Formula	System	Functional	Remark	Lower limit of log10 of the uptake rate on TiN(100) over that on Si3N4 (150 °C)	Lower limit of log10 of the uptake rate on TiN(100) over that on Si3N4 (250 °C)	Lower limit of log10 of the uptake rate on TiN(100) over that on Si3N4 (350 °C)	Upper limit of log10 of the uptake rate on TiN(100) over that on Si3N4 (150 °C)	Upper limit of log10 of the uptake rate on TiN(100) over that on Si3N4 (250 °C)	Upper limit of log10 of the uptake rate on TiN(100) over that on Si3N4 (350 °C)
bare TiN(100) versus amorphous Si3N4 with 4.3 NH2 and 4.3 NH per nm²	initial uptake of tricarbonyl(2,3-dimethylbutadiene)ruthenium after the inhibitor pyridine (100 Pa; a layer with a one-molecule gap in each cell wherever it stays), precursor at 10 Pa	transition-state theory on r²SCAN+rVV10 (no better than guessing on published processes)	this method missed its lab check on sticking probabilities; first steps on ideal surfaces, not a film's selectivity; one patch of a glass that a learned potential made; the limits are for a further step that takes 1 s or no time; the slab has a lower form; this approach missed its lab check on selectivity; uptake on TiN(100) may be too low	-5.5	-7.5	-8.9	-2.6	-2.6	-2.5